DFT results

Within r2SCAN meta-GGA, In5AlAs2Sb4 [P3m1, no. 156] is found to have an atomic volume of 31.9 Å³/atom.